Q: What does PBEsol give for CuIrY2C (P4/mmm, tetragonal) (on the lattice of Y2IrAuC)?
A: The c-axis resistivity scaling figure of merit (ρ0λ) is 16.69 10⁻¹⁶ Ω m².

Task: estimate the r²SCAN result for CuCa2SrN (P4/mmm, tetragonal).
Answer: c-axis resistivity scaling figure of merit (ρ0λ) 20.15 10⁻¹⁶ Ω m²